amorphous InGaZnO₄ surface bearing 6.9 OH per square nanometre, etch step HCl(g) → Cl (on 1 Ga) + H (on 1 O) (HCl splitting its H-Cl bond, starting over Zn and O), surface area of 1.16 nm² per cell by r2SCAN+rVV10 (remark: one patch of a glass that a learned potential made; the surface is metastable, as it has a lower form) -> zero-point correction to the reaction energy (from the separated reactants to the product) 0.17 eV
gas-phase dissociative ionization e⁻ + TiCl2(NEt2) → TiCl(NEt2) + Cl⁺ + 2 e⁻ by B2GP-PLYP-D3(BJ)//ωB97X-D3(BJ) (remark: not checked against measurements) -> thermochemical threshold energy at 0 K 17.77 eV
Li1 Pt7 [Fm3̄m] by DFT-r2SCAN (remark: not checked against measurements) -> Fermi surface area summed over both spins 56.7 Å⁻², mean Fermi velocity 5.38 ×10⁵ m/s, density of states at the Fermi level 1.16 states/(eV atom)
Cu(111) (clean surface), tricarbonyl(trimethylenemethane)ruthenium adsorbed on a full inhibitor layer of benzenethiol (bound by PhSH → C6H5S* + ½ H2; 5.4 per nm²), less one molecule per cell,, 1.48 nm² supercell, gas pressure 10 Pa by transition-state theory on rev-vdW-DF2//r2SCAN+rVV10 (remark: not checked against measurements; with estimated vibrations) -> log10 of the equilibrium fractional coverage by the intact molecule, ignoring reactions (250 °C) -11.0
decomposition of surface-bound CCO to surface-bound C2 and oxygen adatom on Ir(211) by harmonic transition-state theory on RPBE//rev-vdW-DF2 -> log10 of the forward rate constant in s⁻¹ (200 °C) -6.3, log10 of the forward rate constant in s⁻¹ (300 °C) -3.0, log10 of the forward rate constant in s⁻¹ (400 °C) -0.6, log10 of the backward rate constant in s⁻¹ (300 °C, per site at unit coverages) -4.5
hexagonal La2O3 [P-3m1], Fe on La's site, in its lowest form at each charge by DFT-HSE06 (remark: the supercell may bias an open shell's anisotropy; not checked against measurements) -> lowest principal value of the elastic dipole (positive if it expands the crystal) (charge 0) -7.0 eV, middle principal value of the elastic dipole (positive if it expands the crystal) (charge 0) -6.9 eV, highest principal value of the elastic dipole (positive if it expands the crystal) (charge 0) 1.8 eV
AlN (wurtzite, P6_3mc), coherently strained (0001) film, +2% biaxial, one polarization domain by r2SCAN+rVV10 (remark: not checked against measurements) -> piezoelectric constant d33,f of a clamped film (along its normal) 5.85 pm/V
chlorine-terminated Si(111) surface, reaction SiCl2(g) + Cl* → SiCl3* (insertion in a surface bond) at a surface Si atom, A = 1.15 nm² per surface cell by r2SCAN+rVV10 (remark: not checked against measurements) -> adsorption energy before reaction (negative if bound) -0.28 eV, reaction energy (from the separated reactants to the product) -0.92 eV
amorphous In-Ga-Zn oxide (In:Ga:Zn = 2:2:1), Ga atom (bonded to 4 O; 3.27 Å from the defect) at interstitial H (charge +1; as a hydroxyl; nearest metals Ga at 2.4 Å, In at 2.6 Å, In at 2.7 Å, In at 3.0 Å and Ga at 3.3 Å) by DFT-r2SCAN (remark: such values missed their lab check; a learned potential made the glass; includes a lasting rearrangement of the glass) -> quadrupole coupling C_Q of ⁷¹Ga 14.5 MHz, field-gradient asymmetry η 0.81
CaF2-type NiSi₂, Ni vacancy by RPBE (remark: not checked against measurements) -> relaxation volume -6.5 Å³, slope of the formation energy with tensile biaxial strain in the (001) plane 33 meV/%, slope of the formation energy with tensile strain under uniaxial stress along [100] 10 meV/%
isolated neutral Ge–Re diatomic system, classical trajectories on the repulsive branch of the lowest potential curve found, Re impinging on stationary Ge, laboratory impact energy by scalar-relativistic r2SCAN (remark: not checked against measurements) -> nuclear stopping cross section (at 356 eV) 663 eV Å², nuclear stopping cross section (at 1069 eV) 1270 eV Å², nuclear stopping cross section (at 3564 eV) 2410 eV Å², nuclear stopping cross section (at 10691 eV) 4080 eV Å²
the aqueous cleavage of the Si-Br bond of Si(SiH3)3-Br (a cluster model of silicon after a halogen's etch) by water (helped by F⁻), 3 further explicit waters, etchant at 1 mol/L, associative path by ωB97M-V/SMD//B3LYP-D4 (remark: this method missed its lab check) -> electronic energy of the reactant complex relative to the separated reactants -32.6 kJ/mol, electronic energy of the intermediate relative to the separated reactants (adduct) -53.0 kJ/mol, electronic energy of the second transition state relative to the separated reactants (Si-Br breaks and 2 H transfers) -53.3 kJ/mol, electronic energy of the product complex relative to the separated reactants -82.6 kJ/mol